Computed values

- Co1 Si1 Ti1 [Pnma]: PBEsol net magnetic moment 0.0 μB per atom